compound & symmetry & method & result \\
\hline
K$_{2}$TlNpCl$_{6}$ & P2$_{1}$/c & r²SCAN+rVV10 & energy above the ground-state hull 60 meV atom⁻¹; energy of cohesion 3.84 eV atom⁻¹; density ρ 3.88 g/cc; E$_{form}$ (SOC) -2.103 eV atom⁻¹ \\
CsCd2MnI8 & P-1 & r²SCAN+U+rVV10 & energy above the ground-state hull 105 meV atom⁻¹; density ρ 4.85 g/cc; E$_{form}$ (SOC) -0.768 eV atom⁻¹ \\